Calculated properties

| formula | symmetry | functional | reflectance at a wavelength of 450 nm [%] | reflectance at a wavelength of 550 nm [%] | reflectance at a wavelength of 633 nm [%] | reflectance at a wavelength of 650 nm [%] |
|---|---|---|---|---|---|---|
| Ba₂Pd₃In₆ | P6̄2m, hexagonal | r2SCAN | 46 | 69 | 65 | 66 |
| ZrTi4N | C2/c | r2SCAN | 54 | 56 | 57 | 57 |
| Mg₃Rh₃Ga₂ | Immm, orthorhombic | r2SCAN | 47 | 54 | 56 | 56 |
| Ti₃SnB | P6₃/mmc, hexagonal | r2SCAN | 51 | 39 | 45 | 46 |
| Ti₆TaMo₂ | C2/m, monoclinic | r2SCAN | 51 | 53 | 57 | 57 |
| LaScPd2 | R-3m | r2SCAN | 42 | 50 | 59 | 59 |
| HfIr₆Si₄ | P6̄m2, hexagonal | r2SCAN | 44 | 49 | 50 | 50 |
| ScZrSe₂ | Imm2, orthorhombic | r2SCAN | 32 | 39 | 42 | 42 |
| Cu₂Au₂Ga | C2/c, monoclinic | r2SCAN | 56 | 69 | 78 | 79 |
| BaAu₂In | Pnma, orthorhombic | r2SCAN | 45 | 51 | 56 | 56 |
| BaIr₂GaAs | I4mm, tetragonal | r2SCAN | 42 | 42 | 44 | 46 |
| Y2MgCu | Cmcm | r2SCAN | 54 | 51 | 53 | 54 |
| MgGa₃ | Pm3̄m, cubic | r2SCAN | 85 | 89 | 90 | 90 |
| Ca₂PtAl₃ | P6₃/mmc, hexagonal | r2SCAN | 56 | 51 | 55 | 55 |
| Y2PdTe | R3m | r2SCAN+rVV10 | 32 | 22 | 43 | 46 |
| NiIr₂Zn₅ | I4/mmm, tetragonal | r2SCAN | 50 | 61 | 65 | 64 |
| Nb₂MoRu | P4/mmm, tetragonal | r2SCAN | 60 | 65 | 68 | 69 |
| Cu₃Au₈Al₂ | Cmmm, orthorhombic | r2SCAN | 62 | 77 | 87 | 88 |
| Sc₄C₅ | Pbam, orthorhombic | r2SCAN | 33 | 31 | 34 | 35 |
| ScCu₂Zn₉ | I4₁/amd, tetragonal | r2SCAN | 61 | 58 | 62 | 62 |
| Sr2Rh5Zn12 | R-3m | r2SCAN | 54 | 54 | 55 | 57 |
| ScNi₂Ag | P4/mmm, tetragonal | r2SCAN | 58 | 62 | 63 | 63 |
| CoPd6Cu | Fm-3m | r2SCAN | 63 | 67 | 70 | 71 |
| NiAs-type PtSb | P63/mmc | r2SCAN | 62 | 67 | 70 | 71 |
| Ti₃Rh₄Au | R3̄m, rhombohedral | r2SCAN | 59 | 53 | 49 | 49 |
| CaZn₂Al | Cmcm, orthorhombic | r2SCAN | 65 | 59 | 66 | 67 |
| PbCl₃ | Pmmn, orthorhombic | r2SCAN+rVV10 | 32 | 37 | 39 | 39 |
| LiIrB | Fddd, orthorhombic | r2SCAN | 45 | 43 | 45 | 44 |
| Sr3Zn2Sn3 | Cmcm | r2SCAN | 59 | 52 | 54 | 54 |
| LaAgAl₄Ge₂ | R3̄m, rhombohedral | r2SCAN | 51 | 54 | 51 | 50 |
| Hf₂TiRu₃ | P4/mmm, tetragonal | r2SCAN | 52 | 55 | 55 | 54 |
| CsHgCl₂ | I4/mmm, tetragonal | r2SCAN+rVV10 | 17 | 22 | 18 | 18 |